SrCoGe2O6 (C2/m) by r²SCAN+U => mean atomic volume 13 Å3/atom
NiHfS2 (P3m1), spin polarisation off by r²SCAN => E_form -1.3 eV per atom
K5Mo3Re8O31 (Amm2) by r²SCAN => E_form -1.9 eV per atom
tolbachite (CuCl2), bands: r2scan by r²SCAN => W (frontier d-orbital bandwidth) 0.88 eV, largest hopping integral in the frontier d bands 0.111 eV, energy spread of the frontier d-orbital levels 0.00 eV
K3SbS4 (I-43m) by HSEsol => E_form -1.0 eV per atom
NiCrO3 (R3c) by r²SCAN+U => max. atomic moment 2.23 Bohr magnetons, volume magnetization μ_0M 0.99 T, magnitude of the spin polarisation P at the Fermi energy 100 %, energy of the lowest non-ferromagnetic order relative to the ferromagnetic state 42.8 meV per magnetic atom
Ac2MnTcO6 (Pmna) by r²SCAN => mean atomic volume 13 Å3/atom
SrCaFe2O4 (I4/mmm), start: r²SCAN by spin-polarised G0W0 from r²SCAN (with PBE+U's spin-orbit coupling added) => spin–orbit-corrected G₀W₀(r²SCAN) bandgap 1.07 eV, CBM spin splitting (G0W0+SOC, r²SCAN starting point) 0.00 eV, energy of the lowest unoccupied d level above the conduction band minimum (G0W0 on r2SCAN, with SOC) 1.07 eV
ScTc2Si (Cmcm) by r²SCAN => E_form -0.5 eV per atom
RbAsCl6 (R-3m) by r²SCAN+rVV10 => E_form -1.1 eV per atom
Ba4GeSiO4 (Pmn21) by r²SCAN => compression modulus 42 GPa
LuNi3B2 (P6/mmm) by r²SCAN => net magnetization 0.0 Bohr magnetons per atom
BaMgAsH (P4/nmm) by r²SCAN => mass density 4.25 g/cm3, E_compound − E_competing phases -31 meV/atom, cohesive energy (E_coh) 3.23 eV per atom
TbPd4In3 (P4/mmm) by PBE => mean atomic volume 19 Å3/atom
(H3O)Cs2HSeO4(SeO4)·H2O (P1) by r²SCAN => E_form -1.1 eV per atom
Co4Fe5Ge3O16 (Cm) by r²SCAN+U => E_compound − E_competing phases 21 meV/atom
LiAlC (Pnma) by r²SCAN => theoretical bandgap 1.3 eV
In2S3 (C2/m) by r²SCAN => net magnetization 0.0 Bohr magnetons per atom
PdSi2S5 (Cm) by optB86b-vdW => mass density 3.07 g/cm3, E_compound − E_competing phases 23 meV/atom
Li3PrAs2 (P-3m1) by r²SCAN => E_form -1.2 eV per atom
Mg3PoSe2 (P6_3/mmc) by r²SCAN+rVV10 => mean atomic volume 23 Å3/atom
VBr2 (Pnn2) by r²SCAN+rVV10 => net magnetization 0.0 Bohr magnetons per atom
Ca5Sb2Te3Cl10 (P-3m1) by HSE06 => theoretical minimum direct band gap 1.15 eV
CsCaThCl7 (Cmcm) by HSE06 => theoretical bandgap 5.1 eV
PtS (P4_2/mmc) by r²SCAN+D4 => mass density 10.20 g/cm3, E_compound − E_competing phases -119 meV/atom; vs experiment: density = 10.1 g/cm³
Na2BaFeV2O8 (P-3m1) by r²SCAN+U => E_form -2.5 eV per atom
Ti3Sb (Fm-3m) by PBE => E_form -0.2 eV per atom
Sr5CaPb3 (P4/nmm) by r²SCAN => E_form -0.7 eV per atom
TaRe (Fd-3m) by r²SCAN => G 131 GPa, Young's modulus E 343 GPa
GeAs (C2) by r²SCAN+rVV10 => mean atomic volume 23 Å3/atom
Sr2CuSi3 (P6/mmm) by r²SCAN => net magnetization 0.0 Bohr magnetons per atom
Li7N2Cl (R-3m) by r²SCAN => electronic part of the relative permittivity at the r²SCAN level 4.17